We ran RPBE on In migration by the vacancy mechanism in Au (space group Fm-3m) (path: the lowest for long-range travel, on Au's site, paired with a vacancy of Au) and found that its diffusion barrier is 0.45 eV. We ran DFT-r2SCAN on Sc diffusion by exchange with a vacancy in titanium disilicide (space group Fddd) (substituting for Ti, as a complex with a vacant Ti site, axes ordered a < b < c) (remark: not checked against measurements; an upper bound; activation energies built on it missed their lab check) and found that its migration energy along [101] is 3.95 eV, its E_m (3D), upper bound is 4.00 eV and its highest saddle-point energy for solute jumps, relative to the most stable solute–vacancy pair is 3.27 eV. When Y diffusion by exchange with a vacancy in palladium silicide (space group P-62m) (substituting for Pd, as a complex with a vacant Pd site) is calculated with PBEsol on r2SCAN geometries (remark: not checked against measurements; activation energies built on it missed their lab check), the migration barrier within the (001) plane is 1.38 eV, the E_m (3D), upper bound is 2.47 eV and the highest saddle-point energy for solute jumps, relative to the most stable solute–vacancy pair is 0.88 eV. We ran DFT-r2SCAN on diffusion of the pair of substitutional S and a vacancy on Si sites along the Σ3 (112)[1-10] symmetric tilt grain boundary in fluorite CoSi2 (remark: not checked against measurements) and found that its migration barrier along [1-10] is 1.58 eV, its migration barrier along [11-1] is 2.42 eV, its minimum migration barrier over directions, relative to the bulk value is -0.50 eV and its migration barrier in the easiest direction minus the bulk's, plus the segregation energy is -1.40 eV. We ran RPBE on diffusion of the pair of substitutional As and a vacancy on Si sites along the (112)[1-10] symmetric tilt grain boundary in C11b WSi2 (remark: not checked against measurements) and found that its migration barrier along [1-10] is 1.89 eV, its migration barrier along [11-1] is 2.61 eV, its minimum migration barrier over directions, relative to the bulk value is 0.97 eV and its migration barrier in the easiest direction minus the bulk's, plus the segregation energy is -0.73 eV. We ran RPBE on diffusion of the pair of substitutional In and a vacancy on Al sites along the Σ3 (112)[1-10] symmetric tilt grain boundary in L12 Al3Sc (remark: not checked against measurements) and found that its migration barrier along [1-10] is 1.09 eV, its migration barrier along [11-1] is 1.12 eV, its minimum migration barrier over directions, relative to the bulk value is 0.10 eV and its migration barrier in the easiest direction minus the bulk's, plus the segregation energy is -0.26 eV. When diffusion of the pair of substitutional Sn and a vacancy on Al sites along the Σ5 (310)[001] symmetric tilt grain boundary in CsCl-type IrAl is calculated with DFT-r2SCAN (remark: not checked against measurements), the migration barrier along [001] is 2.18 eV, the migration barrier along [1-30] is 4.92 eV, the minimum migration barrier over directions, relative to the bulk value is -0.36 eV and the migration barrier in the easiest direction minus the bulk's, plus the segregation energy is -2.01 eV. We ran DFT-r2SCAN on diffusion of the interstitial H along the coincidence interface of NiAl(110) with Ta-terminated WC-type TaN(0001) (near-coincidence 13:20 cell, rotated through 16.1°, TaN layer under 1.5% and -0.6% in-plane strain) (remark: this method missed its lab check; an idealized interface) and found that its migration barrier along [001] is 0.64 eV, its migration barrier along [1-10] is 0.64 eV, its minimum migration barrier over directions, relative to the bulk value is 0.09 eV and its migration barrier in the easiest direction minus the bulk's, plus the segregation energy is -0.80 eV. When Li diffusion by exchange with a vacancy in ruthenium monosilicide (space group Pm-3m) (substituting for Si, as a complex with a vacant Si site) is calculated with RPBE on r2SCAN geometries (remark: not checked against measurements; activation energies built on it missed their lab check), the migration energy for three-dimensional diffusion is 2.10 eV and the highest saddle-point energy for solute jumps, relative to the most stable solute–vacancy pair is 2.10 eV. We ran DFT-r2SCAN on Au diffusing interstitially in zircon-type ZrSiO4 (path: the lowest for long-range travel along one line, charge -1) (remark: not checked against measurements) and found that its diffusion barrier is 0.30 eV. We ran PBEsol on r2SCAN geometries on Mg migration by the interstitial mechanism in Ta2C (space group P-3m1) (remark: not checked against measurements) and found that its migration barrier within the (001) plane is 3.21 eV, its E_m (3D), upper bound is 4.58 eV and its formation energy of the highest transition state for Mg migration, referenced to bulk Mg is 10.14 eV. We ran DFT-r2SCAN on Na migration by the vacancy mechanism in ScAl (space group Pm-3m) (on Sc's site, paired with a vacancy of Sc) (remark: not checked against measurements; the whole cell distorts, so it may depend on the cell's size; an upper bound; activation energies built on it missed their lab check) and found that its migration energy for three-dimensional diffusion is 1.75 eV and its highest saddle-point energy for solute jumps, relative to the most stable solute–vacancy pair is 1.19 eV. When Cr migration by the interstitial mechanism in Ti2CN (space group I41/amd) (an ordered alloy) is calculated with PBEsol on r2SCAN geometries (remark: not checked against measurements), the migration energy along [100] is 0.63 eV, the migration energy for three-dimensional diffusion is 1.03 eV and the formation energy of the highest transition state for Cr migration, referenced to bulk Cr is 7.57 eV. When Bi migration by the vacancy mechanism in TaN (space group P-6m2) (on N's site, paired with a vacancy of N) is calculated with PBEsol on r2SCAN geometries (remark: not checked against measurements; a structure wasn't relaxed in its final electronic state; activation energies built on it missed their lab check), the migration barrier within the (001) plane is 4.26 eV, the E_m (3D), upper bound is 5.81 eV and the highest saddle-point energy for solute jumps, relative to the most stable solute–vacancy pair is 3.62 eV. We ran optB86b-vdW on r2SCAN geometries on Pd diffusion by exchange with a vacancy in osmium (space group P63/mmc) (substituting for Os, as a complex with a vacant Os site) (remark: not checked against measurements) and found that its migration barrier within the (001) plane is 3.06 eV, its E_m (3D), upper bound is 3.22 eV, its highest saddle-point energy for solute jumps, relative to the most stable solute–vacancy pair is 2.09 eV and its solute–vacancy binding enthalpy at 0 K (positive when the pair is bound) is 0.35 eV. We ran DFT-r2SCAN on Si diffusion by exchange with a vacancy in tungsten (space group Pm-3n) (substituting for W, as a complex with a vacant W site) (remark: not checked against measurements) and found that its migration barrier within the (001) plane is 2.80 eV, its E_m (3D), upper bound is 2.94 eV, its highest saddle-point energy for solute jumps, relative to the most stable solute–vacancy pair is 1.54 eV and its solute–vacancy binding enthalpy at 0 K (positive when the pair is bound) is 0.28 eV. We ran DFT-r2SCAN on In migration by the interstitial mechanism in WN (space group Pm-3m) (remark: not checked against measurements) and found that its migration energy for three-dimensional diffusion is 5.66 eV and its formation energy of the highest transition state for In migration, referenced to bulk In is 10.06 eV. We ran PBEsol on r2SCAN geometries on Sb migration by the vacancy mechanism in Ta2AlC (space group P63/mmc) (on Al's site, paired with a vacancy of Al) (remark: not checked against measurements; activation energies built on it missed their lab check) and found that its migration barrier within the (001) plane is 0.74 eV and its highest saddle-point energy for solute jumps, relative to the most stable solute–vacancy pair is 0.56 eV. We ran DFT-PBEsol on diffusion of the pair of substitutional Mg and a vacancy on Si sites along the (211) twin boundary in C11b MoSi2 (remark: not checked against measurements) and found that its migration barrier along [1-20] is 2.06 eV, its migration barrier along [21-5] is 2.06 eV and its minimum migration barrier over directions, relative to the bulk value is 1.23 eV. When Cr migration by the interstitial mechanism in rutile GeO2 (space group P42/mnm) (path: the lowest for long-range travel along one line, charge +3) is calculated with DFT-r2SCAN (remark: not checked against measurements), the diffusion barrier is 1.73 eV. When Pt diffusion by exchange with a vacancy in niobium nitride (space group P-6m2) (substituting for Nb, as a complex with a vacant Nb site) is calculated with optB86b-vdW on r2SCAN geometries (remark: not checked against measurements; activation energies built on it missed their lab check), the migration barrier within the (001) plane is 3.12 eV, the E_m (3D), upper bound is 3.71 eV and the highest saddle-point energy for solute jumps, relative to the most stable solute–vacancy pair is 2.72 eV. When Li diffusion by exchange with a vacancy in zirconium diboride (space group P6/mmm) (substituting for Zr, as a complex with a vacant Zr site) is calculated with PBEsol on r2SCAN geometries (remark: not checked against measurements; a lower, disordered structure isn't counted; activation energies built on it missed their lab check), the migration barrier within the (001) plane is 4.57 eV, the E_m (3D), upper bound is 8.25 eV and the highest saddle-point energy for solute jumps, relative to the most stable solute–vacancy pair is 1.30 eV. When diffusion of the O self-interstitial along the (101) twin boundary in monoclinic HfO2 (q = -2) is calculated with DFT-PBEsol (remark: the same calculation in r2SCAN missed its lab check; no finite-size charge correction), the migration barrier along [010] is 0.68 eV, the migration barrier along [-101] is 0.56 eV and the minimum migration barrier over directions, relative to the bulk value is 0.34 eV. When Ge diffusion by exchange with a vacancy in pentatitanium trisilicide (space group P63/mcm) (initial configuration Ge on Ti site plus V(Ti), ground-state pair has Ge shifted to the Si site) is calculated with RPBE on r2SCAN geometries (remark: not checked against measurements; an upper bound; activation energies built on it missed their lab check), the migration energy along [001] is 2.22 eV and the E_m (3D), upper bound is 2.50 eV. When Hf diffusion by exchange with a vacancy in titanium diboride (space group P6/mmm) (substituting for Ti, as a complex with a vacant Ti site) is calculated with RPBE on r2SCAN geometries (remark: not checked against measurements; activation energies built on it missed their lab check), the migration barrier within the (001) plane is 6.34 eV, the E_m (3D), upper bound is 10.42 eV and the highest saddle-point energy for solute jumps, relative to the most stable solute–vacancy pair is 6.34 eV. When Ga diffusion by exchange with a vacancy in tantalum disilicide (space group P6222) (substituting for Si, as a complex with a vacant Si site) is calculated with PBEsol on r2SCAN geometries (remark: not checked against measurements; activation energies built on it missed their lab check), the migration barrier within the (001) plane is 0.75 eV, the E_m (3D), upper bound is 0.91 eV and the highest saddle-point energy for solute jumps, relative to the most stable solute–vacancy pair is 0.58 eV. When vanadium diffusion by exchange with a vacancy in niobium disilicide (space group P6222) (substituting for Nb, as a complex with a vacant Nb site) is calculated with DFT-r2SCAN (remark: not checked against measurements; an upper bound; activation energies built on it missed their lab check), the migration energy along [001] is 4.98 eV, the E_m (3D), upper bound is 5.11 eV and the highest saddle-point energy for solute jumps, relative to the most stable solute–vacancy pair is 4.31 eV. When Re diffusing interstitially in tantalum diboride (space group P6/mmm) is calculated with PBEsol on r2SCAN geometries (remark: not checked against measurements), the migration barrier within the (001) plane is 3.45 eV, the E_m (3D), upper bound is 4.20 eV, the formation energy of the highest transition state for Re migration, referenced to bulk Re is 12.08 eV, the E_int − E_min, with E_int for the true interstitial and E_min for the lowest-energy form, on a host site is 2.40 eV and the diffusion barrier between interstitial sites, excluding paths that rest on a host atom's site is 1.38 eV. When Nb diffusion by exchange with a vacancy in hafnium diboride (space group P6/mmm) (substituting for Hf, as a complex with a vacant Hf site) is calculated with optB86b-vdW on r2SCAN geometries (remark: not checked against measurements; activation energies built on it missed their lab check), the migration barrier within the (001) plane is 6.96 eV, the E_m (3D), upper bound is 8.93 eV and the highest saddle-point energy for solute jumps, relative to the most stable solute–vacancy pair is 6.96 eV. We ran DFT-r2SCAN on grain-boundary diffusion of interstitial C along the Σ3 (112)[1-10] STGB of CsCl-type RhAl (remark: not checked against measurements) and found that its migration barrier along [1-10] is 1.63 eV, its migration barrier along [11-1] is 1.69 eV, its minimum migration barrier over directions, relative to the bulk value is 1.06 eV and its migration barrier in the easiest direction minus the bulk's, plus the segregation energy is -0.98 eV. We ran optB86b-vdW on r2SCAN geometries on Si diffusion by exchange with a vacancy in zirconium carbide (space group Fm-3m) (substituting for C, as a complex with a vacant C site) (remark: not checked against measurements; activation energies built on it missed their lab check) and found that its migration energy for three-dimensional diffusion is 2.67 eV and its highest saddle-point energy for solute jumps, relative to the most stable solute–vacancy pair is 2.67 eV. When Pt diffusing interstitially in ditantalum nitride (space group P-31m) is calculated with PBEsol on r2SCAN geometries (remark: not checked against measurements), the migration barrier within the (001) plane is 1.79 eV, the E_m (3D), upper bound is 3.42 eV and the formation energy of the highest transition state for Pt migration, referenced to bulk Pt is 7.50 eV.